Computed values

Compound, Space group, System, observed, Theory, Result
orthorhombic lead cadmium sulfide (PbCd2S3), Imm2, "(100) slab, 6.3 Å film", -, HSE06@PBE, IP 5.58 eV
trigonal Cd2HgSeTe2, P3m1, -, -, Stillinger-Weber (force field), B_0 46 GPa
3C-AlN(110), -, 4.6 Å film, "AlN (wurtzite, P63mc): electron affinity 1.9 eV (298 K)", HSE06 hybrid DFT, conduction band minimum below the vacuum level 3.03 eV
Ru2Al3, -, "(001) film, about 7 Å thick, with Ni for the outermost Al", -, DFT (PBE), vacuum work function 4.88 eV